GGA-PBEsol run on H diffusion along the Σ5 (001) twist GB in fcc Ir (remark: the same calculation in r2SCAN missed its lab check) finished: activation energy including any defect formation (along [310]) = 0.42 eV, activation energy including any defect formation (along [-130]) = 0.41 eV, activation energy in the easiest direction minus the bulk's = -0.02 eV, activation energy in the easiest direction minus the bulk's, plus the segregation energy = -0.65 eV